First-principles data

formula; symmetry; functional; remark; bulk modulus [GPa]
Sc4CuRuAg4; Cmmm, No. 65; r²SCAN; -; 107
ScPt2In; P4/mmm; GGA-PBEsol; -; 160
ZnMoN2; P6_3/mmc, No. 194; PET-MAD-S 1.6 (machine-learned potential); -; 279
SrCuCl4; I4/mcm, No. 140; HSE; not the ground state; 36
SrCaCo4Ge4; Cmmm, No. 65; GGA-PBEsol; -; 99
CoNi3; R-3m, No. 166; GGA-PBEsol; -; 234
Sc3Se2S2; C2/m, No. 12; HSE; -; 66
Ti3VAl2N2; P3m1, No. 156; GGA-PBEsol; -; 171